First-principles data

Q: What does r²SCAN give for Cu2MgSiSe4 [No. 121]?
A: The magnetization M is 0.00 μB/atom.

Task: estimate the AMSET without the carriers' screening of phonons (r2SCAN's bands fitted to HSE06's, with spin-orbit coupling) result for ordered ZnTe0.5S0.5 [No. 8].
Answer: μn at 600 K from AMSET 121 cm2/V·s, (S²σ)_max (n-type, T = 600 K, AMSET) 4.6 μW/(cm K²), S (AMSET, ne = 10¹⁹ cm⁻³, T = 600 K) -176 μV/K, maximum figure of merit zT under electron doping at 600 K using an assumed lattice thermal conductivity 0.23, AMSET-calculated n-type mobility at 600 K along the axis with the second-highest mobility 121 cm2/V·s and inverse electron lifetime due to polar phonons in the impurity-free crystal at 600 K 73.6 per ps

Task: estimate the r²SCAN result for Ti2Cu [No. 139].
Answer: G-modulus 61 GPa and Young's modulus of elasticity 158 GPa

Task: estimate the a fit to the RPA's screening (on r2SCAN's bands) result for LiAgO [No. 139].
Answer: screening parameter μ 1.29 Å⁻¹

Task: estimate the r²SCAN result for Ti2NbBi [No. 131].
Answer: heat of formation -0.11 eV/atom

Q: What does OFR2 give for Fe5Co2 [No. 166]?
A: The heat of formation is -0.08 eV/atom.

Task: estimate the DD-r2SCANH result for KLi2BO3 [No. 62].
Answer: difference between the lowest direct and fundamental band gaps (E_dir − Eg) in DD-r2SCANH 0.00 eV

Q: What does r²SCAN give for Tm4Mn4Sn7 [No. 139]?
A: The B0 is 71 GPa.

Task: estimate the Boltzmann equation in r2SCAN result for CuMnGaS3 [Cm].
Answer: relative coherence contribution to the lattice thermal conductivity at room temperature (BTE, r2SCAN) 1.59 % and r2SCAN average phonon linewidth-to-frequency ratio at room temperature 2.5 %

Q: What does r2SCAN, at 300 K with vibrations give for ScNi6Ge4 [R-3m]?
A: The mean atomic volume at room temperature (r²SCAN, lattice vibrations included) is 12.93 Å^3/atom.

Task: estimate the r²SCAN result for wurtzite-stannite Cu2MgSiS4.
Answer: heat of formation -0.85 eV/atom

Task: estimate the r²SCAN result for CdZn3S4 [P-43m] (temperature: 300, carriers: holes, doping: 19).
Answer: p-type power factor anisotropy at room temperature (AMSET, best-axis peak over worst-axis value at the same doping) 1.0, peak p-type ZT at room temperature with an assumed lattice thermal conductivity 0.51, DP constant for holes 1.9 eV, ε∞ used in AMSET 5.5 and static relative permittivity supplied to AMSET 8.8